Simulation summary

HSE06+SOC gives half-Heusler VRuSb a theoretical smallest valence-to-conduction band gap at the same k-point of 1.677 eV.
DFT-LDA predicts that Li2SbNbO6 (space group R-3, rhombohedral) has an orientationally averaged effective hole mass (harmonic average) of 1.964 m_0.
PET-OMat-S (machine-learned potential) gives Ba2NbSnO6 (space group P4/mmm, tetragonal) (ε_biax = +0.8% in the (110) plane) an elastic strain energy of 1.238 meV/atom and an average in-plane stress (σxx + σyy)/2 (tensile > 0) of 1.659 GPa.
GGA-PBE gives Y6V4Rh13 (space group Im-3m, cubic) a net spin moment of 0.15 μB/atom.